Simulation summary

With r2SCAN+rVV10, we obtain for the band of the antisymmetric deformation of GeH3 bonded to Ge (2 modes per cell) at the reacting site after the step GeH4(g) → GeH3* + H* (at neighbouring atoms of two dimers in one row (bare Ge and bare Ge)) on bare silicon (001) surface with a 2×1 reconstruction (in-plane cell area of 2.4 nm²) (remark: the product may have lower forms) an intensity-weighted band center in the harmonic approximation of 874 cm⁻¹ and a vibrational wavenumber in the harmonic approximation with hydrogen exchanged for deuterium of 621 cm⁻¹.
Calculations on the band of the skeletal bend at Hf bonded to three N and two O (mixed with the skeletal bend at N bonded to two C and Hf; torsion of CH3 bonded to N; one mode per cell) at the reacting site after the step O-H* + Hf(NEtMe)4 → O-Hf(NEtMe)3* + HNEtMe on α-cristobalite SiO2(101) with 4.9 single silanols per nm² (1.6 nm² cell) with r2SCAN+rVV10 (remark: such values missed their lab check in r2SCAN+rVV10; the product may have lower forms; less sure, as it couples to atoms that were held) yield a harmonic frequency of 317 cm⁻¹.
With r2SCAN meta-GGA, we obtain for interstitial C in beta-Si3N4 in P63/m (charge +4, Cs symmetry, local vibrational mode: the 2nd highest of 2) a harmonic vibrational frequency of 1385 cm⁻¹ and a vibrational frequency in the harmonic approximation with the defect's C labelled as ¹³C rather than ¹²C of 1347 cm⁻¹.
With r2SCAN+rVV10, we obtain for the band of the bend of OH bonded to two Hf (the 2nd highest in wavenumber of 5 such; 2 modes per cell) on amorphous HfO2 with 6.7 OH per nm² (1.2 nm² cell) (remark: such values missed their lab check in r2SCAN+rVV10; one small patch, and a learned potential made the glass) an intensity-weighted band center in the harmonic approximation of 935 cm⁻¹ and a vibrational wavenumber in the harmonic approximation with hydrogen exchanged for deuterium of 690 cm⁻¹.
Calculations on a Mg–H defect pair ($\mathrm{Mg_{Al}}$–$\mathrm{H_{i}}$) in α-Al$_{2}$O$_{3}$ (charge 0, C1 symmetry, local vibrational mode: the 2nd highest of 3, a bend or wag of H across its bond to O) with PBEsol at r2SCAN's lattice yield a harmonic vibrational frequency of 1364 cm⁻¹.
With rev-vdW-DF2, we obtain for the band of the antisymmetric N-C stretch of CH3 bonded to N (mixed with the skeletal bend at Al bonded to four N; one mode per cell) at the reacting site after the step SiMe3(NMe2) → SiMe3* + NMe2* on bare AlN(10-10) (0.9 nm² cell) (remark: the product may have lower forms) a harmonic frequency of 1143 cm⁻¹.